Calculated properties

[HSE06 fit to orders] alpha-NiS (space group P63/mmc), transition: Néel: molecular-field Néel point (HSE06 fit to ordered spin states) = 933 K, HSE06 Weiss constant from a fit to ordered spin states = -1088 K, magnon bandwidth from HSE06 energy mapping = 251 meV, magnon velocity from HSE06 energy mapping = 88.6 km s⁻¹; vs experiment: Curie-Weiss temperature = -3000 K (β, NiAs type, powder, approximate, fit 300-750 K, magnetic susceptibility)
[r²SCAN+rVV10] Cs8AuTl3In8 (space group R-3c): formation energy per atom = -0.3 eV atom⁻¹
[DFT (r2SCAN)] BiPO4 (bismuth(III) phosphate) (space group Pnma): crystal density = 6.45 g/cm³, formation energy with respect to competing phases = 27 meV per atom, atomization energy per atom = 4.90 eV atom⁻¹; vs experiment: BiPO4 (P21/m): density = 6.323 g/cm³
[r²SCAN+U] Ba3Ni2O5 (space group Cmce): formation energy per atom = -2.1 eV atom⁻¹